{"compound": "monoclinic Nb3Mo", "space_group": "C2/m", "method": "PBEsol", "lattice constant a [Å]": 5.571, "lattice constant b [Å]": 9.201, "lattice constant c [Å]": 3.219, "density [g/cm³]": 9.206, "mean distance to the nearest neighbour [Å]": 2.757, "mean distance from Nb to its 8 nearest neighbours [Å]": 2.811}
{"compound": "trigonal In4Ga2P3As3", "space_group": "P3m1", "method": "HSE06", "lattice constant a [Å]": 4.143, "lattice constant c [Å]": 20.37, "density [g/cm³]": 5.025, "mean distance to the nearest neighbour [Å]": 2.490, "shortest distance from In to its first shell of neighbours [Å]": 2.543, "longest distance from In to its first shell of neighbours [Å]": 2.639}